Computed values

When LaNbO₆Pb₂ in #123 is calculated with SevenNet-l3i5 (machine-learned potential), the ΔE_f is -1.9 eV/atom. When Li2Be2CS in P4mm is calculated with RPBE (remark: doubtful: it includes the strain energy of another functional's geometry), the ΔE_f is -0.4 eV/atom. We ran SevenNet-0 (machine-learned potential) on CdPPt₂Y in #129 (remark: doubtful: it relaxed to a cell whose proportions differ from the given one's by over 8%) and found that its ΔE_f is -0.7 eV/atom. When C₄GeSi₄Sn in #156 is calculated with DFT-PBEsol, the ΔE_f is 0.2 eV/atom. We ran DFT-PBE on YZn2Si2 in P-3m1 (remark: doubtful: it includes the strain energy of another functional's geometry) and found that its ΔE_f is -0.3 eV/atom. We ran DFT (LDA) on Al₃InN₂P₂ in #6 (remark: doubtful: it includes the strain energy of another functional's geometry) and found that its ΔE_f is -0.7 eV/atom. We ran PET-OMat-S (machine-learned potential) on C₂LuNb in #166 and found that its ΔE_f is -0.6 eV/atom. When GaPSc in #189 is calculated with DFT-PBE (remark: doubtful: it includes the strain energy of another functional's geometry), the ΔE_f is -0.6 eV/atom. We ran PET-OMat-S (machine-learned potential) on Co₃GeNb₃Si₂Sn in #6 and found that its ΔE_f is -0.3 eV/atom. We ran PET-OMat-S (machine-learned potential) on NiSiTi₂ in #119 and found that its ΔE_f is -0.5 eV/atom. We ran DFT-PBEsol on Cu₆NbS₈Ta in #111 and found that its ΔE_f is -0.6 eV/atom. When Cu₂Ir in #139 is calculated with DFT-r2SCAN (remark: doubtful: it includes the strain energy of another functional's geometry), the ΔE_f is 0.1 eV/atom. When ordered Si₀.₅Ge₀.₅ in #194 is calculated with DFT-PBEsol, the ΔE_f is 0.3 eV/atom. When ClHg₂P in #160 is calculated with DFT-PBEsol, the ΔE_f is -0.1 eV/atom. When ordered In₀.₅Ga₁.₅O₃ in #8 is calculated with rSCAN (remark: doubtful: it includes the strain energy of another functional's geometry), the ΔE_f is -1.9 eV/atom. When SnPb3Te4 in R3m is calculated with DFT-PBEsol, the ΔE_f is -0.3 eV/atom. We ran DFT-PBE on Mg3Zn5O8 in Pm (remark: doubtful: it includes the strain energy of another functional's geometry) and found that its ΔE_f is -1.9 eV/atom. We ran PW91 on Cs₂Ga₂O₃S in #166 and found that its ΔE_f is -1.6 eV/atom. We ran SevenNet-l3i5 (machine-learned potential) on ordered Cd₀.₅Zn₀.₅O in #156 and found that its ΔE_f is -1.2 eV/atom. We ran DFT-r2SCAN on Co₃Ge₂Mo₃Si in #174 (remark: doubtful: it includes the strain energy of another functional's geometry) and found that its ΔE_f is -0.1 eV/atom. We ran DFT-PBEsol on ordered Ga₀.₅Al₀.₅As in #156 (P3m1 order with 33% unlike pairs) and found that its ΔE_f is -0.4 eV/atom. We ran rev-vdW-DF2 on PdTe₂ in #61 and found that its ΔE_f is -0.3 eV/atom. As measured, PdTe2 (P-3m1) has a formation enthalpy of -75.75 kJ/mol (298.15 K, solution calorimetry). We ran DFT-PBEsol on BiNbO₆Sn₂ in #123 and found that its ΔE_f is -1.4 eV/atom. We ran PBE+D3 on BaCuSe₄Sn in #107 (remark: doubtful: it includes the strain energy of another functional's geometry) and found that its ΔE_f is -0.5 eV/atom. When cubic perovskite O₃PbZr is calculated with DFT-r2SCAN (remark: doubtful: it includes the strain energy of another functional's geometry), the ΔE_f is -2.7 eV/atom. When O₃Sb₂ in #132 is calculated with DFT-PBEsol, the ΔE_f is -1.1 eV/atom. Measurements on Sb4O6 (phase not stated) find a formation enthalpy of -1441 kJ/mol (298.15 K). We ran SCAN on B2 W₀.₅Mo₀.₅ and found that its ΔE_f is 0.0 eV/atom. We ran DFT-PBEsol on Cd₂MgTe₈Zn₅ in #156 (remark: doubtful: it includes the strain energy of another functional's geometry) and found that its ΔE_f is -0.4 eV/atom. When AsK₄SbZn in #160 is calculated with PET-OMAD-S (machine-learned potential), the ΔE_f is -0.4 eV/atom. We ran DFT-PBE on Ba2SrIrO6 in Fm-3m (remark: not the ground state) and found that its ΔE_f is -2.1 eV/atom. We ran DFT-r2SCAN on Cd₃Mg₃Se₈Zn₂ in #6 and found that its ΔE_f is -1.0 eV/atom. We ran DFT-PBEsol on S₂Se₅Sn₇ in #12 and found that its ΔE_f is -0.4 eV/atom.